When AgCu3V4O12 in Im-3 is calculated with r²SCAN+U, with independent particles, the film's extinction coefficient k at 365 nm is 1.33 and the film's refractive index n at 365 nm is 2.53. When CuCd2InS4 in I-42m is calculated with hybrid DFT (HSE06), the volume is 23.5 Å³/atom. When Sr2Sn3O8 in P63mc is calculated with DFT (r2SCAN), the electrons' distance to the next band at their edge is 1.14 eV, the holes' least distance to the next band, among the states near their edge is 0.00 eV, the hole mass in the lightest direction is 6.72 mₑ, the hole mass in the heaviest direction is 15.99 mₑ, the distance from the holes' edge to the other spin's is 0.00 eV and the holes' distance to the next band at their edge is 0.06 eV. We ran isotropic Eliashberg theory in r²SCAN on YMgZn4 in P6/mmm and found that its superconducting temperature by isotropic Eliashberg theory in r2SCAN is 1.2 K. When monoclinic lutetium oxyfluoride is calculated with Boltzmann equation in the hybrid HSE06, the share of the lattice thermal conductivity that is tunnelling between modes at 300 K by the Boltzmann equation in HSE06 is 4.14 %, the ratio of the best direction's lattice thermal conductivity to the worst's at 300 K by the Boltzmann equation in HSE06 is 1.67, the lattice thermal conductivity in its worst direction at 300 K by the Boltzmann equation in HSE06 is 5.30 W/(m K), the mean width of the phonons, as a share of their frequency, at 300 K by the Boltzmann equation in HSE06 is 2.08 %, the mean lattice thermal conductivity at 300 K by the Boltzmann equation in HSE06 is 7.14 W/(m K) and the mean lattice thermal conductivity in HSE06 at 300 K in grains of 20 nm is 3.32 W/(m K). We ran r²SCAN+rVV10 on Al4GeSb2Te in I-42m and found that its volume is 27.9 Å³/atom. We ran DFT (r2SCAN) on barium pentatitanate (BaTi5O11) in P2_1/c and found that its shear modulus is 71 GPa and its Young's modulus is 183 GPa. We ran r²SCAN with the coupling to phonons on Sr2ZnSi3 in Fmmm and found that its Sommerfeld coefficient γ in r2SCAN, with any correction for spin-orbit coupling is 11.09 mJ/(mol K²). We ran DFT-PBEsol on the (111) surface of HfCuSiAs in P4/nmm and found that its surface energy is 1.61 J/m2. When Ba4Cu2O7 in P2_1/c is calculated with r²SCAN+U, the lattice thermal conductivity along a at 300 K by the Boltzmann equation in r2SCAN+U is 3.91 W/(m K), the lattice thermal conductivity along b at 300 K by the Boltzmann equation in r2SCAN+U is 3.82 W/(m K), the lattice thermal conductivity along c at 300 K by the Boltzmann equation in r2SCAN+U is 3.88 W/(m K), the lattice thermal conductivity in its best direction at 300 K by the Boltzmann equation in r2SCAN+U is 3.94 W/(m K), the free path beyond which half of the heat is carried at 300 K by the Boltzmann equation in r2SCAN+U is 54.8 nm and the mean lattice thermal conductivity with one isotope of each element at 300 K by the Boltzmann equation in r2SCAN+U is 3.89 W/(m K). We ran Boltzmann equation in r²SCAN on Na3Cd2Cl7 in Cmc2_1 and found that its mean width of the phonons, as a share of their frequency, at 300 K by the Boltzmann equation in r2SCAN is 12.43 %. When Mg2Ge2As3P in C2 (temperature: 900, carriers: electrons, doping: 19) is calculated with AMSET, without screening, in r²SCAN with spin-orbit coupling, the Seebeck coefficient with 10¹⁹ electrons per cm³ at 900 K by AMSET is -492 μV/K.